With HSE12s, we obtain for TiVGe (I4/mmm) a calculated bandgap of 0.0 eV. Calculations on HfS₃ (P2₁/m) (-4.5% strain applied along the [010] axis) with optB88-vdW yield a calculated bandgap of 0.6 eV. In the lab, unstrained HfS3 (ZrSe3 type, P21/m) shows an optical gap of 1.95 eV (diffuse reflectance spectroscopy).